Calculated properties

According to r²SCAN, a P-for-S substitution (PS) (next to 4 Zn) in HgZn<sub>2</sub>S<sub>2</sub>Se (R3m) (1 in 8) has a lattice parameter a of 3.931 Å, a lattice parameter c of 30.26 Å, a mean dopant-site bond length (CN = 4) of 2.297 Å and an atomic volume change ΔΩ/Ω<sub>0</sub> of -0.221 %.
At the rVV10 level, a Pd-for-Sn substitution (PdSn) (6-fold site) in Sn<sub>3</sub>O<sub>4</sub> (P2<sub>1</sub>/c) (1 in 12) shows a lattice parameter a of 8.287 Å, a unit cell dimension b of 4.946 Å, a lattice parameter c of 5.825 Å, a mean dopant-site bond length (CN = 6) of 2.055 Å and an atomic volume change ΔΩ/Ω<sub>0</sub> of -1.298 %.
According to r²SCAN, a Zn-for-In substitution (ZnIn) (site 1 of 4) in In<sub>4</sub>Al<sub>3</sub>As<sub>6</sub>Sb (Cm) (1 in 12) has a lattice parameter a of 7.301 Å, a unit cell dimension b of 4.214 Å, a lattice parameter c of 24.30 Å, a mean dopant-site bond length (CN = 4) of 2.473 Å and an atomic volume change ΔΩ/Ω<sub>0</sub> of -1.242 %.
According to r²SCAN, a Si-for-C substitution (SiC) (site 1 of 2) in Ti<sub>5</sub>C<sub>3</sub>P<sub>2</sub> (R-3m) (1 in 12) has a lattice parameter a of 3.212 Å, a lattice parameter c of 41.69 Å, a mean dopant-site bond length (CN = 6) of 2.347 Å and an atomic volume change ΔΩ/Ω<sub>0</sub> of 2.689 %.
At the r²SCAN level, a N-for-S substitution (NS) (site 2 of 4) in a sheet of TaMo<sub>3</sub>S<sub>4</sub>Se<sub>4</sub> (1 in 12) shows a lattice parameter a of 3.293 Å, a unit cell dimension b of 11.35 Å, a thickness d from the bottommost to the topmost atom of 3.740 Å, a mean dopant-site bond length (CN = 3) of 1.980 Å and a relative change in area per atom of -0.873 %.
According to HSE, Cd<sub>2</sub>HgSe<sub>2</sub>Te (Cm) has a lattice parameter a of 14.75 Å, a unit cell dimension b of 4.455 Å, a lattice parameter c of 6.278 Å, a calculated density of 6.323 g cm⁻³, a mean nearest-neighbour (NN) spacing of 2.691 Å and a conventional-cell β of 115.1 degrees.
According to r²SCAN, an Al-for-Ga substitution (Al<sub>Ga</sub>) (next to 6 Ga, 3 Nb and 3 V) in Nb<sub>3</sub>VGa<sub>2</sub>C<sub>2</sub> (P3m1) (1 in 8) has a lattice parameter a of 3.086 Å, a lattice parameter c of 13.41 Å, a mean dopant-site bond length (CN = 12) of 2.934 Å and an atomic volume change ΔΩ/Ω<sub>0</sub> of 0.121 %.
At the r²SCAN level, B substituting for C (site 2 of 3) in Mo4C3Si (Pmm2) (16.7% B) shows a lattice parameter a of 2.973 Å, a unit cell dimension b of 6.049 Å, a lattice parameter c of 5.173 Å, a mean dopant-site bond length (CN = 6) of 2.334 Å and an atomic volume change ΔΩ/Ω<sub>0</sub> of 0.823 %.
At the r²SCAN+rVV10 level, Nb<sub>2</sub>WReSe<sub>8</sub> (Pmm2) shows a lattice parameter a of 3.409 Å, a unit cell dimension b of 12.79 Å and a lattice parameter c of 5.844 Å.
At the r²SCAN level, a W-for-Sn substitution (WSn) in Cu<sub>2</sub>ZnSnS<sub>4</sub> (I-4) (1 in 4) shows a lattice parameter a of 5.394 Å, a lattice parameter c of 10.77 Å, a mean dopant-site bond length (CN = 4) of 2.315 Å and an atomic volume change ΔΩ/Ω<sub>0</sub> of -1.261 %.
According to GGA-PBEsol, a Si-for-In substitution (SiIn) (next to 8 In and 4 Sn) in In<sub>3</sub>Sn<sub>4</sub> (I4/mmm) (1 in 15) has a lattice parameter a of 3.558 Å, a lattice parameter c of 28.56 Å, a mean dopant-site bond length (CN = 12) of 3.245 Å and an atomic volume change ΔΩ/Ω<sub>0</sub> of -1.044 %.
According to r²SCAN, Ru substituting for Ge in beta-Ge3N4 (P63/m) (1 in 12) has a lattice parameter a of 8.021 Å, a lattice parameter c of 3.098 Å, a mean dopant-site bond length (CN = 4) of 1.926 Å and an atomic volume change ΔΩ/Ω<sub>0</sub> of 0.742 %.